Simulation summary

At the r2SCAN+rVV10 level, MnVTe3 (P21/m) shows a formation energy from the elements of -0.52 eV/atom.
According to DFT-r2SCAN, cubic CrMnFeGe (F-43m, no. 216) has a formation energy from the elements of -0.05 eV/atom.
At the r2SCAN+U level, Ba2YCoO5 (P21) shows a formation energy from the elements of -2.72 eV/atom.
According to DFT-r2SCAN, tetragonal IrCu2Zn (I-4m2, no. 119) has a formation energy from the elements of -0.05 eV/atom.
According to DFT-r2SCAN, cubic Au4Al (P2_13, no. 198) has a formation energy from the elements of -0.21 eV/atom.
According to DFT-r2SCAN, orthorhombic Fe5Ge (Cmmm, no. 65) has a formation energy from the elements of -0.03 eV/atom.
At the r2SCAN+rVV10 level, trigonal Cs3RbCd2Br8 (P-3m1, no. 164) shows a formation energy from the elements of -1.56 eV/atom.
At the r2SCAN+rVV10 level, tetragonal Na4VSe4 (P4_2/nmc, no. 137) shows a formation energy from the elements of -1.14 eV/atom.